Computed values

compound & symmetry & case & functional & result \\
\hline
NdCr$_{2}$AsO & I4$_{1}$/amd, #141 & - & r2SCAN & ΔE$_{f}$ -1.50 eV atom⁻¹ \\
Th2CBr & P63/mmc & - & r2SCAN & net magnetization 0.00 μB/atom \\
Fe$_{5}$Co$_{4}$Rh & P4/mmm, #123 & - & r2SCAN & net magnetization 2.37 μB/atom \\
Mn$_{6}$Co$_{4}$Al$_{5}$ & I4/mmm, #139 & substrate: MgO(001) & r2SCAN & epitaxial strain on MgO(001) (best simple match) 5.8 %; lattice mismatch strain on MgO(001) (best symmetry-preserving match) 5.8 %; ε$_{misfit}$ for the best simple lattice match to MgO(001) without symmetry breaking 5.8 %; MCIA on MgO(001) (mismatch ≤ 2%) 71 Å² \\